DFT results

Crystal, Space group, System, Theory, Calculated band gap [eV], measured
Al5AsSb4, R3m, at 2 GPa, r2SCAN meta-GGA, 0.9, -
wurtzite BeTe, -, "biaxial ε∥ = +1.5%, (112̄0) plane", evGW0@r²SCAN, 3.3, unstrained BeTe (F-43m): band gap = 2.8 eV
Ga₂Al₂N₃As, #35, in the unit cell of Ga₂Al₂N₃P, HSE06 hybrid DFT, 0.3, -
Cd₄ZnSeTe₄, #119, -, HSE06 hybrid DFT, 1.5, -
Co₂FePb, #225, -, DFT (PBEsol), 0.0, -
Hf₂PtS₄Se₂, #156, -, DD-r²SCANH, 1.3, -
In₅P₄As, #119, -, HSE06 hybrid DFT, 1.2, -
MgZn₂Sb₂, #12, -, HISS, 0.0, -
Sc₂AlN₃, #164, "biaxial ε∥ = -0.5%, (0001) plane", HSE06 hybrid DFT, 1.4, -
PdAgO₂, #47, -, TM, 0.0, -
AuAgCu₂, #139, -, r2SCAN meta-GGA, 0.0, -
SrMgZn₂HF₇, #38, -, DD-RSH-CAM, 8.3, -
HfVBr₆, #162, -, PBEsol+SOC, 0.6, -
Al2In2PAsSb2, Fmm2, "+2% uniaxial strain along [100], other dimensions held", HSEsol, 1.0, -
NbPt₂SSe₅, #156, -, HSE06 hybrid DFT, 0.0, -
Cd₃HgSe₄, #215, -, B3LYP, 1.3, -